[PBEsol] AuCu2Zn in P4/mmm, Li substituting for Zn, 1 in 8: substitution energy = -0.31 eV
[rVV10] rhombohedral Ge2Bi2Te5 in R3m, indium dopant on a germanium site (InGe) (site 2 of 2), 1 in 8: substitution energy = -0.12 eV
[optB86b-vdW] B2 PdAl in Pm-3m, Pt substituting for Pd, 1 in 16 (remark: doubtful: it includes the strain energy of another functional's geometry): substitution energy = -0.22 eV
[PET-OMat-S (machine-learned potential)] tetragonal BaMgAu2Ga in I-4m2, indium dopant on a gold site (InAu), 1 in 10: substitution energy = 0.83 eV
[r²SCAN] NaCdSb in P4/nmm, Hg substituting for Cd, 1 in 8: substitution energy = 0.53 eV
[PET-OMat-S (machine-learned potential)] orthorhombic Ca2SnO4 in Pbam, bismuth dopant on a calcium site (BiCa), 1 in 8: substitution energy = 5.42 eV
[TM] monoclinic Mg5In in C2, gold dopant on a magnesium site (AuMg) (site 5 of 5), 1 in 50 (remark: doubtful: it includes the strain energy of another functional's geometry): substitution energy = -0.71 eV
[r2SCAN+D3(BJ)] tetragonal Cs2Sr2AsBi in P4mm, tellurium dopant on a bismuth site (TeBi), 1 in 4: substitution energy = -0.62 eV
[SevenNet-l3i5 (machine-learned potential)] V11Ru in C2/m, Ti substituting for V (site 1 of 5), 1 in 22: substitution energy = 0.19 eV
[vdW-DF-cx] orthorhombic Nb6WIr in Amm2, vanadium dopant on a niobium site (site 1 of 4), 1 in 24 (remark: doubtful: it includes the strain energy of another functional's geometry): substitution energy = 0.17 eV
[PET-OMat-S (machine-learned potential)] orthorhombic SnGe2Si7 in Imm2, gallium dopant on a silicon site (GaSi) (site 4 of 7), 1 in 35: substitution energy = 0.09 eV
[HSE06] tetragonal Ta2Si in I4/mcm, vanadium dopant on a silicon site, 1 in 8: substitution energy = 2.12 eV
[PBEsol] wolframite-type MgMoO4 in P2/c, Sc substituting for Mg, 1 in 4: substitution energy = -1.58 eV
[HSE06] Sc4Ge3 in I-43d, Si substituting for Ge, 1 in 12: substitution energy = 0.31 eV
[MACE-MPA-0 (machine-learned potential)] tetragonal Ti2Ag in I4/mmm, rhodium dopant on a silver site (RhAg), 1 in 9 (remark: doubtful): substitution energy = -0.90 eV
[GAM] tetragonal Ba2Pd4CuSn3 in P-4m2, cesium dopant on a barium site (CsBa), 1 in 8 (remark: doubtful: it includes the strain energy of another functional's geometry): substitution energy = 1.82 eV
[AM05] orthorhombic CaIn2O4 in Cmcm, nitrogen dopant on an oxygen site (NO) (next to 2 Ca and 3 In), 1 in 16 (remark: doubtful: it includes the strain energy of another functional's geometry): substitution energy = 4.76 eV
[PBEsol] Cu3Au-type PtCu3, beryllium dopant on a copper site (BeCu), 1 in 24: substitution energy = -0.75 eV
[HSE06] Ru4Ir in R-3m, Pt substituting for Ir, 1 in 7 (remark: doubtful: it includes the strain energy of another functional's geometry): substitution energy = 0.14 eV
[r²SCAN] Ir4Cu in I4/m, Ag substituting for Cu, 1 in 8: substitution energy = 1.25 eV
[HSE06+D3(BJ)] Hf2Zr2SSe7 in P3m1, Te substituting for Se (site 2 of 7), 1 in 28 (remark: doubtful: it includes the strain energy of another functional's geometry): substitution energy = 0.84 eV
[r2SCAN+SOC] Sc5As2Se2 in Cmce, Lu substituting for Sc (next to 4 As and 2 Se), 1 in 20 (remark: doubtful: it includes the strain energy of another functional's geometry): substitution energy = 0.42 eV
[HSE06] NiAs-type AlAs, selenium dopant on an aluminum site (SeAl), 1 in 18 (remark: doubtful: it includes the strain energy of another functional's geometry): substitution energy = 2.16 eV
[HSE06] tetragonal TiTaMoAl in P4mm, hafnium dopant on a tantalum site (HfTa), 1 in 8 (remark: doubtful: it includes the strain energy of another functional's geometry): substitution energy = 0.13 eV